Computed values

adsorbate-free Pd (111) facet, surface Pd atom (bonded to 9 Pd, and to Mo of the adsorbate; 0.1 Å below the adsorbate-free surface's top heavy atom; one of 2 alike) beside the adsorbed product of the step MoCl5 → MoCl4* + Cl*, coverage 0.95 per nm² / PBEsol ΔSCF on r²SCAN+rVV10 geometries (remark: its lab check passed, but had no case like this; may be in another magnetic state; the product may have lower forms) / Pd 3d5/2 core-level binding energy relative to E$_F$ (calibrated against one experimental peak): 335.67 eV / binding energy offset of the palladium 3d5/2 photoemission peak from the substrate's own peak: 0.58 eV